(11-20) Cd3SSe2 surface (space group P-3m1), 3.9 Å thick layer
functional: DFT-PBEsol
average nearest-neighbor distance ⟨d_NN⟩: 2.535 Å
distance between the top and bottom atomic planes of the slab: 2.456 Å
minimum nearest-neighbour distance: 2.482 Å

BaIn4, (100) thin film, ca. 7 Å thick, outermost indium exchanged for magnesium
functional: r2SCAN+rVV10
WF: 3.48 eV

(010) ordered In0.6Ga0.4As surface (space group Cm), 6.4 Å thick layer
functional: DFT-PBE
average nearest-neighbor distance ⟨d_NN⟩: 2.543 Å
distance between the top and bottom atomic planes of the slab: 4.840 Å
minimum nearest-neighbour distance: 2.456 Å

In3AlP4 (space group P3m1), (11-20) surface, 10.2 Å film
functional: WC
E_vac − E_VBM: 5.39 eV

K4NaCl5 (space group R-3m), (11-20) surface, 8.8 Å film
functional: DFT-PBE
average nearest-neighbor distance ⟨d_NN⟩: 2.976 Å
distance between the top and bottom atomic planes of the slab: 6.747 Å
minimum nearest-neighbour distance: 2.700 Å

ordered Sn0.125Si0.375Ge0.5 (space group P-43m), neutral Ge vacancy (V_Ge), 32-atom cell, μ_i = μ_i(pure element)
functional: PET-OMat-S (machine-learned potential)
defect formation enthalpy ΔH_f: 1.93 eV

Ge2Ga2Te5 (space group P-3m1)
functional: rVV10
average volume per atom: 28.6 Å3/atom

CaZrSi2 (space group Amm2), (010) surface, 10.2 Å film
functional: DFT-PBE
density of states at the Fermi energy: 0.696 states/eV per atom